Computed values

At the r2SCAN level, NiRh2Al3 (P4/mmm, No. 123) shows a mean Bader charge (Ni) of -1.70 e, a mean Bader charge (Rh) of -2.15 e and a mean Bader charge (Al) of 2.00 e.
At the r2SCAN+rVV10 level, KNiAs (C2/m, No. 12) shows a mean Bader charge (K) of 0.77 e, a mean Bader charge (Ni) of -0.07 e and a mean Bader charge (As) of -0.70 e.
According to r2SCAN+rVV10, Ba2NiAs3 (Fmmm, No. 69) has a mean Bader charge (Ba) of 1.31 e, a mean Bader charge (Ni) of -0.22 e and a mean Bader charge (As) of -0.80 e.
According to r2SCAN+rVV10, TeSe5 (C2, No. 5) has a mean Bader charge (Te) of 0.37 e and a mean Bader charge (Se) of -0.07 e.